Task: estimate the GGA-PBEsol result for monoclinic IrPtSi₂ (P2₁/m, monoclinic).
Answer: theoretical energy gap 0.00 eV

Q: What does GGA-PBEsol give for Sr3Pb3Nb4S16 (C2/m) (on the lattice of Ba3Pb3Nb4S16)?
A: The average nearest-neighbor distance is 2.412 Å and the mean first-shell distance at the Sr site is 3.301 Å.

Task: estimate the GGA-PBE result for TiPtSi (F-43m) (on the lattice of TiNiSi).
Answer: K_0 333 GPa

Task: estimate the GGA-PBE result for rhombohedral Y₂OSeTe (R3m, rhombohedral) (cell parameters taken from Bi₂OSeTe).
Answer: theoretical energy gap 0.65 eV

Task: estimate the MACE-MPA-0 (machine-learned potential) result for tetragonal BaCaRu₂O₆ (I4̄2m, tetragonal).
Answer: formation energy from the elements -1.87 eV per atom

Q: What does GGA-PBEsol give for rhombohedral In₃Ga₂P₃As₂ (R3m, rhombohedral) (at 2 gigapascals)?
A: The theoretical energy gap is 0.18 eV.

Q: What does GGA-PBEsol give for BaAg5 (P6/mmm) (+1.6% biaxial strain in the (0001) plane) (remark: doubtful)?
A: The electronic DOS in a window of about ±0.2 eV centered on the Fermi energy is 0.522 states/eV per atom.

Q: What does DFT-LDA give for HfZrNbN3 (Imm2) (+0.75% biaxial strain in the (100) plane)?
A: The theoretical energy gap is 0.00 eV.

Q: What does PW91 give for trigonal Sn₃Pb₃Si₂ (P3m1, trigonal) ([11̄00] axis strained uniaxially by +2%) (remark: doubtful: it includes the strain energy of another functional's geometry)?
A: The elastic strain energy is 2.755 meV per atom.

Task: estimate the mBJ result for orthorhombic YHfNO₂ (Pmma, orthorhombic).
Answer: direction-averaged hole mass m_h (harmonic mean) 0.590 m_e

Task: estimate the vdW-DF2 result for rhombohedral TiW₂Si₂C₅ (R3m, rhombohedral).
Answer: average volume per atom 12.7 Å³/atom

Task: estimate the r²SCAN result for tetragonal LiFeNbO₄ (P4₃22, tetragonal).
Answer: net magnetic moment μ 0.00 μB per atom